| formula | case | theory | remark | result |
|---|---|---|---|---|
| InGaZnO₄ (amorphous, 6.9 surface OH per nm²) | surface O atom (bonded to H and Ga, and to Ta of the adsorbate; donating an H bond to O; 0.5 Å below the adsorbate-free surface's top heavy atom) beside intact adsorbed Ta(NMe2)5, surface coverage 0.86 nm⁻² | r2SCAN ΔSCF on r2SCAN+rVV10 geometries | its lab check passed, but had no case like this; one small patch, and a learned potential made the glass; the surface is metastable, as it has a lower form; at best metastable, as a reacted form is lower | O 1s binding energy (referenced to the vacuum level of the adsorbate-free surface, calibrated to one measured line) 536.22 eV; O 1s chemical shift referenced to the substrate's own O 1s line 1.67 eV; ΔBE_initial(O 1s) vs. substrate peak 0.74 eV; ΔBE_final(O 1s) vs. substrate peak 0.93 eV |
| F-terminated m-HfO₂(1̄11) (18.3 F nm⁻²) | surface O atom (bonded to 3 Hf; 4.7 Å below the adsorbate-free surface's top heavy atom; one of 3 alike) beside intact adsorbed SiMe3Cl, surface coverage 0.76 nm⁻² | PBEsol ΔSCF on r2SCAN+rVV10 geometries | its lab check passed, but had no case like this; the surface is metastable, as it has a lower form; a bond of the surface opens | O 1s binding energy (referenced to the vacuum level of the adsorbate-free surface, calibrated to one measured line) 537.36 eV; O 1s chemical shift referenced to the substrate's own O 1s line -0.47 eV |
| bare alpha-Al₂O₃ (0001) | surface O atom (bonded to 3 Al, and to Al of the adsorbate; 0.1 Å below the adsorbate-free surface's top heavy atom) beside intact adsorbed AlEt3, surface coverage 0.73 nm⁻² | r2SCAN ΔSCF on r2SCAN+rVV10 geometries | its lab check passed, but had no case like this; at best metastable, as a reacted form is lower | O 1s binding energy (referenced to the vacuum level of the adsorbate-free surface, calibrated to one measured line) 536.23 eV; O 1s chemical shift referenced to the substrate's own O 1s line 0.89 eV; ΔBE_initial(O 1s) vs. substrate peak 0.71 eV; ΔBE_final(O 1s) vs. substrate peak 0.18 eV |
| monoclinic HfO2(001) between TaC(001) electrodes | O atom (bonded to 3 Hf at 2.06 to 2.14 Å; 5.4 Å into the monoclinic HfO2(001) from the electrode's outer plane) in a stack | LAK ΔSCF on r2SCAN geometries | atoms' shifts narrowly missed their lab check; one small model of the interface; the oxide's binding energies are probably too high | Fermi-level-referenced O 1s binding energy (calibrated with one measured line) 531.32 eV |
| ZrO₂(1̄11) (monoclinic, clean surface) | surface O atom (bonded to 2 Zr, and to Si of the adsorbate; 0.1 Å above the adsorbate-free surface's top heavy atom) beside reacted SiHMe3 (split into C3H9Si (on O) and H (on Zr)), surface coverage 0.75 nm⁻² | HSE06 ΔSCF on r2SCAN+rVV10 geometries | its lab check passed, but had no case like this; other products may be lower | O 1s binding energy (referenced to the vacuum level of the adsorbate-free surface, calibrated to one measured line) 536.07 eV; O 1s chemical shift referenced to the substrate's own O 1s line 0.90 eV |
| hydroxylated α-cristobalite SiO₂(101) (single silanols, 4.9 OH/nm²) | surface O atom (bonded to H, and to Si of the adsorbate; accepting an H bond from O, donating an H bond to O; 0.9 Å above the adsorbate-free surface's top heavy atom) beside reacted SiF2 (turned into F2HOSi (with OH from the slab, on Si)), surface coverage 0.61 nm⁻² | PBEsol ΔSCF on r2SCAN+rVV10 geometries | its lab check passed, but had no case like this; other products may be lower | O 1s binding energy (referenced to the vacuum level of the adsorbate-free surface, calibrated to one measured line) 538.44 eV; O 1s chemical shift referenced to the substrate's own O 1s line 0.50 eV |
| Si(100)-(2×1) with one OH and one H coadsorbed on each dimer in a non-alternating arrangement along the row | surface O atom (bonded to H and Si, and to Al of the adsorbate; donating an H bond to O; level with the adsorbate-free surface's top heavy atom) beside intact adsorbed AlHMe2, surface coverage 0.85 nm⁻² | PBEsol ΔSCF on r2SCAN+rVV10 geometries | its lab check passed, but had no case like this | O 1s binding energy (referenced to the vacuum level of the adsorbate-free surface, calibrated to one measured line) 537.43 eV |
| amorphous Si3N4 with 4.3 NH2 and 4.3 NH per nm² | O atom (in C6O6W; bonded to C; 3.0 Å above the adsorbate-free surface's top heavy atom; one of 4 alike) of reacted W(CO)6 (inserted into a surface Si-N bond), coverage 0.86 per nm² | PBEsol ΔSCF on r2SCAN+rVV10 geometries | its lab check passed, but had no case like this; one small patch, and a learned potential made the glass; the surface is metastable, as it has a lower form; other products may be lower | O 1s binding energy (referenced to the vacuum level of the adsorbate-free surface, calibrated to one measured line) 536.90 eV |
| monoclinic HfO₂(010) sandwiched between TiN(001) electrodes with an excess of 7.5 O atoms/nm² | O atom (bonded to 3 Hf at 2.04 to 2.11 Å; 2.5 Å from the defect's centre; 4.0 Å into the monoclinic HfO2(010) from the electrode's outer plane) at F on O's site (1.6 Å into the monoclinic HfO2(010) from the electrode's outer plane) in a stack | PBEsol ΔSCF on r2SCAN geometries | atoms' shifts narrowly missed their lab check; one small model of the interface; the oxide's binding energies are probably too high | Fermi-level-referenced O 1s binding energy (calibrated with one measured line) 530.75 eV |
| bare NiSi(010), in the setting Pnma, whose b is the shortest axis | O atom (bonded to H and C, and to Ni of the surface) of intact adsorbed HCOOH, coverage 0.89 per nm² | PBEsol ΔSCF on r2SCAN+rVV10 geometries | its lab check passed, but had no case like this; the thin slab distorts; the surface is metastable, as it has a lower form | O 1s XPS peak position on a Fermi-referenced binding-energy scale calibrated with one measured line 532.93 eV |
| bare Mo(110) | O atom (bonded to H and C, and to 2 Mo of the surface) of intact adsorbed hexafluoroacetylacetone (enol), coverage 0.89 per nm² | PBEsol ΔSCF on r2SCAN+rVV10 geometries | its lab check passed, but had no case like this | O 1s XPS peak position on a Fermi-referenced binding-energy scale calibrated with one measured line 533.92 eV |
| pristine copper (111) substrate | O atom (bonded to S, and to Cu of the surface) of intact adsorbed SO2, surface coverage 1.14 nm⁻² | r2SCAN ΔSCF on r2SCAN+rVV10 geometries | - | O 1s XPS peak position on a Fermi-referenced binding-energy scale calibrated with one measured line 530.15 eV |
| pristine ruthenium (0001) substrate | O atom (bonded to H and C) of intact adsorbed acetic acid, surface coverage 0.99 nm⁻² | RPBE ΔSCF on r2SCAN+rVV10 geometries | - | O 1s XPS peak position on a Fermi-referenced binding-energy scale calibrated with one measured line 533.09 eV |
| monoclinic HfO2(010) between Mo(110) electrodes with 5.6 more O per nm² | O atom (bonded to 1 Mo at 2.02 Å and 2 Hf at 2.04 to 2.05 Å; 1.9 Å into the monoclinic HfO2(010) from the electrode's outer plane) in a stack | PBEsol ΔSCF on r2SCAN geometries | atoms' shifts narrowly missed their lab check; one small model of the interface; the oxide's binding energies are probably too high | Fermi-level-referenced O 1s binding energy (calibrated with one measured line) 530.66 eV |